Within HSE06@PBE, a sheet of GaSe is found to have an electron affinity of 3.48 eV. Within rev-vdW-DF2, an atomically thin sheet of MoTe₂ (two monolayers in the same orientation, tellurium above tellurium) is found to have an electron affinity of 4.02 eV.